Calculated properties

- 2H-niobium diselenide, two-dimensional structure, 1 layer thick: LDA formation energy per atom -0.84 eV atom⁻¹
- tetragonal Hf2PbSiO8 (I-4m2, No. 119): PBEsol theoretical band-gap energy 2.14 eV
- RuIn2 (Fddd), neutral H interstitial, 24-atom cell, In-rich: PET-OMat-S (machine-learned potential) defect formation energy 0.37 eV
- hexagonal titanium monosulfide (P-6m2, No. 187), (11-20)-oriented surface, slab thickness = 8.2 Å: PBE mean distance to the closest neighbouring atom 2.431 Å, slab thickness between the outermost nuclei 6.912 Å, minimum atomic pair distance r_min 2.401 Å